| formula | space group | case | method | remark | result | expt. |
|---|---|---|---|---|---|---|
| tetragonal hafnium dioxide (100) surface | P4_2/nmc, #137 | 3.6 Å film | DFT (PBEsol) | - | electron affinity 2.17 eV | HfO2 (phase not stated): electron affinity = 2.5 eV |
| monoclinic Sn2TaS4Se2 | C2/m, #12 | two-dimensional crystal, 2 layers | r2SCAN+D3(BJ) | - | work function 5.44 eV | - |
| rhombohedral BiY2Te | R-3m, #166 | - | MACE-MPA-0 (machine-learned potential) | - | lowest optical phonon at the zone centre (negative if imaginary) 97.58 cm⁻¹ | - |
| MgHgSe2 | I-42d | (110) surface, 8.5 Å film | r2SCAN meta-GGA | - | surface energy 0.34 J/m² | - |
| cubic AlWNbTi | F-43m, #216 | - | r2SCAN+SOC | - | formation energy -0.21 eV per atom | - |
| orthorhombic Pd2B | Pnnm, #58 | - | r2SCAN+SOC | - | formation energy -0.28 eV per atom | - |
| tetragonal Al5RuSc | P4/mmm, #123 | substitutional Pt on the Ru site, 1 in 4 | r2SCAN meta-GGA | - | density of states within about 0.4 eV of the Fermi level 0.313 states/eV per atom | - |
| monoclinic Ta3Hf2Si4 | P2_1/c, #14 | - | HSE06 hybrid DFT | - | density of states within about 0.4 eV of the Fermi level 0.275 states/eV per atom | - |
| tetragonal Pt4Pd2FeCr | P4/mmm, #123 | - | r2SCAN meta-GGA | - | volume 14.7 Å³ per atom | - |
| hexagonal ZnNi3Si2 | P6/mmm, #191 | substitutional Al on the Ni site, 1 in 18 | DFT (PBEsol) | - | substitution energy 0.81 eV | - |
| Sr2Rh3PtGa4 | P-4m2 | - | rev-vdW-DF2 | - | density of states within about 0.4 eV of the Fermi level 0.415 states/eV per atom | - |
| orthorhombic Zn3Y (001) surface | Pnma, #62 | 14.9 Å film | BEEF-vdW | - | work function 3.44 eV | - |
| tetragonal AgCsF3 | I4/mcm, #140 | - | SevenNet-l3i5 (machine-learned potential) | - | formation energy -1.91 eV per atom | - |
| stannite HgCu2SiTe4 | I-42m, #121 | substitutional As on the Te site, 1 in 16 | r2SCAN meta-GGA | - | lattice constant a 6.104 Å; lattice constant c 11.84 Å; mean distance from the doped site to its 4 nearest neighbours 2.413 Å; change in volume per atom -1.581 % | - |
| rhombohedral Al3BP2As2 | R3m, #160 | neutral B vacancy, 32-atom cell | DD-r2SCANH | doubtful | net spin moment of the cell 0.496 μB; largest spin moment on one atom 0.061 μB | - |
| hexagonal Hf5Si3 | P6_3/mcm, #193 | substitutional Rh on the Hf site (15-fold site), 1 in 20 | r2SCAN meta-GGA | - | substitution energy 1.19 eV | - |